Calculated properties

compound & symmetry & system & functional & work function [eV] \\
\hline
CoPt2Ni3 & Cm & (010) surface, 7.9 Å film & HISS & 4.4 \\
Fe4Co & Fmmm & (010) surface, 7.9 Å film & HSEsol & 4.9 \\